Simulation summary

Q: What does r2SCAN ΔSCF on r2SCAN+rVV10 geometries give for a surface As atom (bonded to 3 Ga and As; 0.2 Å below the adsorbate-free surface's top heavy atom) beside reacted N2O (split into N2 (with no bond to the surface) and O (on Ga)) on clean GaAs(110) (adsorbed at an areal density of 0.74/nm²) (remark: its lab check passed, but had no case like this; other products may be lower)?
A: The As 3d5/2 core-level shift with respect to the substrate line is 0.50 eV, the initial-state As 3d5/2 chemical shift referenced to the substrate signal is 0.54 eV and the As 3d5/2 final-state shift vs. the substrate line is -0.04 eV.